Compound; Space group; Case; Method; Remark; Result
initially bare a-HfO₂ after replacement of 7.5 O/nm² with F (2 F per O replaced); -; reaction O(surface) + F2(g) → 2 F(surface) + 1/2 O2(g), simulation cell with a 1.20 nm² cross-section parallel to the surface; r2SCAN+rVV10; "not checked against measurements; a rebuilt layer, which a real surface needn't reach; one patch of a glass that a learned potential made; the slab may be too thin"; mean differential reaction energy over the range from zero to this coverage -5.10 eV
cubic boron arsenide; -; Sb(B), charge state +2, free-carrier scattering neglected, defect concentration 1 × 10²⁰ cm⁻³, T = 300 K, RTA; r2SCAN + T-matrix and Boltzmann transport; this method missed its lab check on dopants that give free carriers; "phonon frequency at 50% cumulative lattice thermal conductivity 4.4 THz; mean free path below which phonons carry 50% of the heat 230 nm"
Ir(CH₂CHCH)(CO)₃(a) → Ir(CO)₃(a) + CH₂CHCH(a), IrAl(110), Al/Ir termination; -; -; optB88-vdW//rev-vdW-DF2; the same calculation in rev-vdW-DF2 missed its lab check; activation energy from the adsorbed reactant 0.32 eV
ZnO (P63mc) with Mo on 2.78% of the Zn sites (1.2×10²¹ cm⁻³); -; periodic array of neutral dopants, at the undoped r2SCAN lattice, site symmetry 3m, no spin-orbit coupling; HSE06 on r2SCAN geometries; not checked against measurements; Fermi energy measured from the bottom of the conduction band in the dopant-free host with as many added electrons and a uniform neutralizing background 1.751 eV
the aqueous cleavage of the Si-N bond of Si(NH2)2(OH)-NHSiH3 (a cluster model of silicon nitride) by HF with H3O⁺; -; 3 further explicit waters, etchant at 1 mol/L, its parts already together, associative path; ωB97M-V/C-PCM//B3LYP-D4; "this method missed its lab check; in ωB97M-V/SMD it lies below a neighboring minimum, so is no barrier from that side"; G(TS2, 2 H transfers) − G(separated reactants) at 25 °C -58.9 kJ mol⁻¹
boron nitride; F4̄3m; F(N), 1×10²⁰ cm⁻³ of defects in the +2 charge state, neglecting phonon-carrier scattering; HSE06 (partly with r2SCAN force constants) + T-matrix and Boltzmann transport; the same calculation in r2SCAN missed its lab check on dopants that give free carriers; lattice thermal conductivity at room temperature with defect scattering from the mass difference only 849 W/(m K)
gaseous FeF2(CO)3⁺; -; sextet, cation of: tricarbonyldifluoroiron; ωB97X-D3(BJ); a ground state's spin is unsure; zero-point energy EZP 0.708 eV
W/2H-WSe₂ (adatom on a free-standing monolayer, εxx = εyy = +2%); -; -; HSE06 hybrid DFT; -; "thermodynamically stable charge state with the Fermi level at mid-gap 0.00 e; upper end of the range of stable charges 1 e; smallest stable q (signed) -1 e"